breakup of free Ru(CO)$_4$(N$_2$)⁻ (a cluster of weakly interacting fragments) into the Ru(CO)$_4$⁻ anion and neutral N$_2$ by ωB97M-V//ωB97X-D3(BJ) (remark: not checked against measurements) → dissociation energy at 0 K 0.09 eV
anion dissociation (RhS$_2$⁻ → RhS⁻ + S, gas phase) by ωB97M-V//ωB97X-D3(BJ) (remark: not checked against measurements; a ground state's spin is unsure; spin-contaminated; lacks the spin-orbit correction) → dissociation energy at 0 K 4.20 eV
gas-phase dissociation 4-FC6H4NH2⁺ → C6H6N (SMILES Nc1cc[c]cc1) + F⁺, parent molecule: 4-fluoroaniline by ωB97M-V//ωB97X-D3(BJ) (remark: not checked against measurements) → dissociation energy at 0 K 15.36 eV
gas-phase dissociation HfMe⁺ → Hf + CH3⁺ by ωB97M-V//ωB97X-D3(BJ) (remark: not checked against measurements; spin-contaminated; an atom's spin-orbit lowering may be too small) → dissociation energy at 0 K 6.34 eV
gas-phase fragmentation of precursor ion [W(O)H2]⁺ to rearranged product ion [WH2]⁺ by neutral loss of O by ωB97M-V//ωB97X-D3(BJ) (remark: not checked against measurements) → dissociation energy at 0 K 7.41 eV
gas-phase release of a singly charged bromine cation from OsBr$_2$⁺ to form OsBr by ωB97M-V//ωB97X-D3(BJ) (remark: not checked against measurements; includes a large, rough spin-orbit shift) → dissociation energy at 0 K 6.00 eV
the gas-phase dissociation SiEtCl⁻ → SiEt⁻ + Cl by ωB97M-V//ωB97X-D3(BJ) (remark: not checked against measurements) → dissociation energy at 0 K 4.67 eV
anion dissociation (SiHBr⁻ → SiBr⁻ + H, gas phase) by ωB97M-V//ωB97X-D3(BJ) (remark: not checked against measurements) → dissociation energy at 0 K 3.07 eV
the gas-phase dissociation SiOCl⁺ → SiO⁺ + Cl by ωB97M-V//ωB97X-D3(BJ) (remark: not checked against measurements) → dissociation energy at 0 K 3.99 eV
gas-phase dissociation Ru(MeCp)(NH2)⁺ → Ru(MeCp) + NH2⁺ by ωB97M-V//ωB97X-D3(BJ) (remark: not checked against measurements) → dissociation energy at 0 K 8.23 eV
the gas-phase dissociation MoF5(NCO)⁺ → MoF4(NCO)⁺ + F by ωB97M-V//ωB97X-D3(BJ) (remark: not checked against measurements) → dissociation energy at 0 K 1.75 eV
I⁻ formation from gas-phase FeI⁻ by Fe atom loss by ωB97M-V//ωB97X-D3(BJ) (remark: not checked against measurements) → dissociation energy at 0 K 0.92 eV
unimolecular dissociation pathway W(PF$_3$)$_2$⁻ → PF$_3$⁻ + W(PF$_3$) in vacuum by ωB97M-V//ωB97X-D3(BJ) (remark: not checked against measurements; a ground state's spin is unsure) → dissociation energy at 0 K 4.00 eV
anion dissociation (CrOBr⁻ → CrBr⁻ + O, gas phase) by ωB97M-V//ωB97X-D3(BJ) (remark: not checked against measurements; unsure, as CCSD(T) disagrees; a ground state's spin is unsure) → dissociation energy at 0 K 5.47 eV
breakup of the free negative ion RuOCl4⁻ into RuCl4⁻ and O fragments by ωB97M-V//ωB97X-D3(BJ) (remark: not checked against measurements; unsure, as CCSD(T) disagrees) → dissociation energy at 0 K 3.35 eV
anion dissociation (SnFBr$_2$⁻ → SnBr$_2$⁻ + F, gas phase) by ωB97M-V//ωB97X-D3(BJ) (remark: not checked against measurements) → dissociation energy at 0 K 5.31 eV
gas-phase dissociation V(NEtMe)3⁻ → V(NEtMe)2 + NEtMe⁻ by ωB97M-V//ωB97X-D3(BJ) (remark: not checked against measurements) → dissociation energy at 0 K 3.14 eV
gas-phase release of a singly charged fluorine cation from POF$_2$⁺ to form POF by ωB97M-V//ωB97X-D3(BJ) (remark: not checked against measurements) → dissociation energy at 0 K 10.53 eV
gas-phase dissociation RhCp(NMe3)⁺ → Rh(NMe3)⁺ + Cp by ωB97M-V//ωB97X-D3(BJ) (remark: not checked against measurements; a ground state's spin is unsure) → dissociation energy at 0 K 3.51 eV
unimolecular dissociation pathway NiO(OH)⁻ → OH⁻ + NiO in vacuum by ωB97M-V//ωB97X-D3(BJ) (remark: not checked against measurements) → dissociation energy at 0 K 4.57 eV
gas-phase reaction MoH$_2$F$_4$⁻ → MoH$_2$F$_3$ + F⁻ by ωB97M-V//ωB97X-D3(BJ) (remark: not checked against measurements) → dissociation energy at 0 K 3.66 eV
the gas-phase dissociation InH(OEt)⁺ → InH⁺ + OEt by ωB97M-V//ωB97X-D3(BJ) (remark: not checked against measurements; a structure keeps a stray imaginary mode) → dissociation energy at 0 K 3.01 eV
gas-phase dissociation GaMe(PH3)⁺ → Ga(PH3) + CH3⁺ by ωB97M-V//ωB97X-D3(BJ) (remark: not checked against measurements) → dissociation energy at 0 K 5.35 eV
gas-phase release of a singly charged hydrogen cation from CHBrI⁺ to form CBrI by ωB97M-V//ωB97X-D3(BJ) (remark: not checked against measurements) → dissociation energy at 0 K 9.36 eV